Within r²SCAN+U, Mg2CoF6 [R3] is found to have an enthalpy of formation of -3.27 eV/atom.
Within r2SCAN meta-GGA, Mg2IrBi [P4/mmm] is found to have a g(E_F) of 0.33 per eV per atom.
Within r2SCAN meta-GGA, Y12Co5In [Immm] is found to have an Y 4d orbital occupancy per atom of 2.1, an yttrium 4d band centre (filled states only, Fermi level at zero) of -1.42 eV, a Co 3d orbital occupancy per atom of 7.9, a cobalt 3d band centre (filled states only, Fermi level at zero) of -1.90 eV, an In 5s orbital occupancy per atom of 1.2 and an indium 5s band centre (filled states only, Fermi level at zero) of -5.55 eV.
Within r2SCAN meta-GGA, ordered Hf0.8Ti0.2Ru [P4/mmm] is found to have an ε_1 at 633 nm of 12 and an imaginary permittivity ε″ at 633 nm of 26.
Fe3OF5 [C2/m] was studied in HSE06 hybrid DFT, where its largest sphere-integrated Fe moment magnitude equals 3.97 μB and its largest sphere-integrated O moment magnitude equals 0.28 μB.
Rb2TcI4Cl2 [C2/m] was studied in r²SCAN+rVV10, where its mean atomic volume equals 35.4 Å³ per atom.
Within r2SCAN meta-GGA, Mn2Pt5Sn [Pbam] is found to have a calculated E_g (with SOC) of 0.00 eV.
Within r²SCAN+U, Ca5VO6 [C2/m] is found to have a compression modulus of 125 GPa.
Within r2SCAN meta-GGA, PdP4 [C2/c] is found to have a mean atomic volume of 17.3 Å³ per atom.
Within r²SCAN+rVV10, ordered Hg0.25Cd0.75Se [P-43m] is found to have a Pugh's ductility index (B/G) of 3.85, a speed of sound (longitudinal) of 3.41 km s⁻¹, a v_t of 1.50 km s⁻¹, a mean sound speed of 1.69 km s⁻¹, a characteristic Debye temperature Θ of 165 K and a κ_L,min of 0.38 W m⁻¹ K⁻¹.
Within r2SCAN meta-GGA, Zr2TaGe2 [P4/mbm] is found to have an elastic stiffness constant C11 of 300 GPa, an elastic stiffness constant C12 of 93.8 GPa, an elastic stiffness constant C13 of 98.4 GPa, an elastic stiffness constant C33 of 232 GPa, an elastic stiffness constant C44 of 117 GPa and an elastic stiffness constant C66 of 95.3 GPa.
Within r2SCAN meta-GGA, Co2RuAl3 [P4/mmm] is found to have a mean atomic volume of 12.1 Å³ per atom.
Within r2SCAN meta-GGA, MnCo3B4 [Pm] is found to have a mean atomic volume of 7.8 Å³ per atom.
Sc2MgPd3 [P-3m1] was studied in r2SCAN meta-GGA, where its wavelength of the reflectance dip equals 400 nm and its dip reflectivity R_dip equals 29 %.
La5YMg2 [I4/mmm] was studied in r2SCAN meta-GGA, where its La 5d partial density of states at the Fermi level per eV per La atom equals 1.40, its La 4f partial density of states at the Fermi level per eV per La atom equals 0.13 and its Y 4d partial density of states at the Fermi level per eV per Y atom equals 0.83.
Ba3Pd2Zn4 [C2/m] was studied in r2SCAN meta-GGA, where its bare conduction-electron plasma energy E_p equals 3.18 eV, its minimum Drude plasma frequency over polarization directions equals 2.33 eV, its lowest plasmon excitation energy equals 6.67 eV, its plasmonic quality factor −ε_1/ε_2 at 633 nm equals 0.51, its solar absorptance α_s (opaque) equals 39 % and its VLT (10 nm film) equals 38 %.